Computed values

Q: What does PBEsol give for tetragonal Al4Au8BaSn4Sr3 in I4mm?
A: The energy of formation is -0.64 eV/atom.

Q: What does HSE06 give for Pd2CuIn in P3m1 (remark: doubtful: it includes the strain energy of another functional's geometry)?
A: The energy of formation is -0.12 eV/atom.

Task: estimate the r2SCAN result for tetragonal CaCoSb2 in P4/nmm.
Answer: energy of formation -0.49 eV/atom

Task: estimate the HSE06 result for tetragonal Nb2Sn in I4/mmm (remark: doubtful: it includes the strain energy of another functional's geometry).
Answer: energy of formation -0.25 eV/atom